At the SCAN level, the (001) surface plane of B33 NiZr (8.1 Å film) shows a density of electronic states g(E) within roughly 0.2 eV on either side of the Fermi level of 0.822 states/eV per atom. At the SCC-DFTB (tight binding) level, the (0001) surface plane of Ag (R-3m) (4.7 Å film) shows a density of electronic states g(E) within roughly 0.2 eV on either side of the Fermi level of 0.349 states/eV per atom. At the WC level, the (111) surface plane of L12 Fe3Pd (Pm-3m) (4.3 Å film) shows a density of electronic states g(E) within roughly 0.2 eV on either side of the Fermi level of 1.407 states/eV per atom, an electron spin polarization in an energy window around E_F of -67.57 % and a highest spin moment of any atom of 2.882 μB. According to GGA-PBE, the (010) surface plane of PdPtSi2 (Pmc21) (6.0 Å film) has a density of electronic states g(E) within roughly 0.2 eV on either side of the Fermi level of 0.501 states/eV per atom. At the r²SCAN level, the (101) surface of tetragonal BaFe2As2 (I4/mmm) (7.6 Å film) (remark: doubtful) shows a density of electronic states g(E) within roughly 0.2 eV on either side of the Fermi level of 0.918 states/eV per atom. According to GGA-PBE, BiO2Y2 (I4/mmm) has a density of electronic states g(E) within roughly 0.2 eV on either side of the Fermi level of 0.125 states/eV per atom. At the GGA-PBE level, the (101) surface of EuCo2Si2 (I4/mmm) (7.3 Å film) (remark: doubtful) shows a density of electronic states g(E) within roughly 0.2 eV on either side of the Fermi level of 1.307 states/eV per atom and an electron spin polarization in an energy window around E_F of 46.48 %. According to GGA-PBEsol, the (111) surface plane of Cu3Au-type MnPt3 (6.7 Å film) has a density of electronic states g(E) within roughly 0.2 eV on either side of the Fermi level of 1.102 states/eV per atom and a highest spin moment of any atom of 3.943 μB. At the PBE+D3(BJ) level, a 2D slab of MoSeTe (Pm) (2 layers) shows a density of electronic states g(E) within roughly 0.2 eV on either side of the Fermi level of 0.296 states/eV per atom. At the GGA-PBEsol level, the (11-20) surface plane of CNTi2 (R-3m) (6.0 Å film) (remark: doubtful) shows a density of electronic states g(E) within roughly 0.2 eV on either side of the Fermi level of 0.542 states/eV per atom. According to WC, the (110) surface plane of α-BiLi (4.7 Å film) (remark: doubtful) has a density of electronic states g(E) within roughly 0.2 eV on either side of the Fermi level of 0.427 states/eV per atom. At the DFT-LDA level, a 2D slab of Ge2SiTe2Zn (R3m) (1 layer) (remark: doubtful) shows a density of electronic states g(E) within roughly 0.2 eV on either side of the Fermi level of 0.241 states/eV per atom. At the GGA-PBE level, a film with its surfaces parallel to the (0001) planes of Co2Fe (about 12 Å thick ({111} on the underlying cubic axes), with Pd for the outermost Co) (remark: doubtful) shows a density of electronic states g(E) within roughly 0.2 eV on either side of the Fermi level of 0.830 states/eV per atom and an electron spin polarization in an energy window around E_F of -54.71 %. At the r²SCAN level, the (10-10) surface of Ti2HfCN2 (P-3m1) (10.7 Å film) shows a density of electronic states g(E) within roughly 0.2 eV on either side of the Fermi level of 0.320 states/eV per atom. According to optB88-vdW, the (010) surface plane of P2Zr (Pnma) (7.0 Å film) (remark: doubtful) has a density of electronic states g(E) within roughly 0.2 eV on either side of the Fermi level of 0.250 states/eV per atom. At the GGA-PBEsol level, the (100) surface of TiPtSi2 (Pmn21) (8.1 Å film) shows a density of electronic states g(E) within roughly 0.2 eV on either side of the Fermi level of 0.498 states/eV per atom.